Calculated properties

With LDA, we obtain for ZrO₂:La,Gd (P21/c monoclinic), La on 3.12% and Gd on 3.12% of cation sites, compensating vacancies on 1.56% of O sites (relaxed lattice parameters and positions (zero stress), one Zr₃₀LaGdO₆₃ SQS, no configurational averaging) a tr(ε^S)/3 (static, relative) of 19.8, a smallest principal value of ε_r^S (static) of 16.5, an intermediate principal component of the static permittivity tensor (clamped) of 20.8 and a largest principal low-frequency dielectric constant, clamped (fixed strain) of 22.1.
Calculations on tetragonal (P42/nmc) ZrO2 with Mg on 6.25% of the cation sites and compensating vacancies on 3.12% of the O sites (stress-free, one quasi-random Zr30Mg2O62 cell) with r2SCAN+rVV10 (remark: this method missed its lab check) yield a tr(ε^S)/3 (static, relative) of 40.2, a smallest principal value of ε_r^S (static) of 20.7, an intermediate principal component of the static permittivity tensor (clamped) of 49.3 and a largest principal low-frequency dielectric constant, clamped (fixed strain) of 50.7.
Calculations on vacancy-compensated La-doped ZrO₂ (monoclinic, P21/c) with 12.5% La on cation sites and 3.12% vacancies on O sites (epitaxially strained to the (001) plane of the polar phase at -2% biaxial strain, in its own lowest-energy orientation, single Zr₂₈La₄O₆₂ SQS) with PBEsol (remark: not checked against measurements) yield a tr(ε^S)/3 (static, relative) of 23.0, a static ε^S_33 in the film frame, long axis along the normal and twofold axis in the plane of 19.9, an average ion-clamped dielectric constant ε_∞ of 5.22, a smallest principal value of ε_r^S (static) of 19.5, an intermediate principal component of the static permittivity tensor (clamped) of 22.0 and a largest principal low-frequency dielectric constant, clamped (fixed strain) of 27.6.
Calculations on monoclinic ZrO₂ of space group P21/c doped with Al at a 12.5% cation-site fraction and F at a 6.25% anion-site fraction (relaxed lattice parameters and positions (zero stress), one Zr₂₈Al₄O₆₀F₄ SQS, no configurational averaging) with HSE06 yield a tr(ε^S)/3 (static, relative) of 18.6, a smallest principal value of ε_r^S (static) of 15.8, an intermediate principal component of the static permittivity tensor (clamped) of 19.2 and a largest principal low-frequency dielectric constant, clamped (fixed strain) of 20.8.